Computed values

| compound | symmetry | system | theory | remark | result |
|---|---|---|---|---|---|
| TiMoN(110) surface | I41md | 7.4 Å thick film | PBEsol | - | density of states within about 0.2 eV of the Fermi energy 0.839 states/eV per atom |
| 4H hexagonal Ag | - | - | RPBE | - | density of states within about 0.2 eV of the Fermi energy 0.284 states/eV per atom; average vF 13.65 10⁵ m/s |
| PdAuSn8 | C222 | - | PBEsol | - | density of states within about 0.2 eV of the Fermi energy 0.386 states/eV per atom; VRH shear modulus G 22.82 GPa; VRH-averaged elastic modulus E 61.31 GPa; polycrystalline Poisson's ratio ν (Hill average) 0.343; longitudinal wave speed cL in a polycrystal 3.334 km/s; shear sound speed (polycrystalline) 1.628 km/s |
| In3GaBi4(001) surface | I-42m | 4.9 Å thick film | r2SCAN+D3(BJ) | doubtful | density of states within about 0.2 eV of the Fermi energy 0.299 states/eV per atom |
| TiAl2 | - | (010)-oriented slab, thickness ≈ 12 Å, Si substituted for the outermost Al | PBE | - | density of states within about 0.2 eV of the Fermi energy 0.530 states/eV per atom |
| Co3Au | Pm-3m | - | PBE | - | density of states within about 0.2 eV of the Fermi energy 1.014 states/eV per atom; average vF 3.503 10⁵ m/s; electron spin polarization in an energy window around EF -74.07 %; maximum spin magnetic moment on a single atom 1.785 μB |
| VSe2 | P-3m1 | ultrathin sheet, 2 monolayers | PBE | - | density of states within about 0.2 eV of the Fermi energy 0.710 states/eV per atom; electron spin polarization in an energy window around EF -7.22 %; maximum spin magnetic moment on a single atom 0.313 μB |
| HfWNi4 | - | (100)-oriented slab, film thickness ca. 8 Å, Miller indices {001} in the underlying tetragonal lattice, Fe substitution at the outermost Ni positions | LDA | - | density of states within about 0.2 eV of the Fermi energy 1.139 states/eV per atom; electron spin polarization in an energy window around EF -25.52 %; maximum spin magnetic moment on a single atom 1.818 μB |
| W2Si3Ge(010) surface | Amm2 | 6.9 Å thick film | PBEsol | doubtful | density of states within about 0.2 eV of the Fermi energy 0.647 states/eV per atom |
| TaSeS | R3m | sheet, 3 layers | PBE+D3(BJ) | - | density of states within about 0.2 eV of the Fermi energy 0.673 states/eV per atom |
| CdAl(10-10) surface | R-3m | 4.3 Å thick film | PBEsol | doubtful | density of states within about 0.2 eV of the Fermi energy 0.457 states/eV per atom |
| Fe2CoCu(110) surface | Pmmm | 6.2 Å thick film | PBE | - | density of states within about 0.2 eV of the Fermi energy 1.189 states/eV per atom; electron spin polarization in an energy window around EF -72.68 %; maximum spin magnetic moment on a single atom 2.721 μB |